DFT results

We ran HSE06 on tetragonal Ni2SbBr (P-4m2) and found that its computed energy gap is 1.0 eV.

We ran HSE06 on AlB2N3 (R32) (at 0.5 GPa) and found that its computed energy gap is 3.4 eV.

We ran PBEsol on hexagonal AuScO2 (P6_3/mmc) and found that its computed energy gap is 1.9 eV.

When orthorhombic PVO4 (Cmcm) (ferromagnetic) is calculated with r2SCAN, the computed energy gap is 0.6 eV.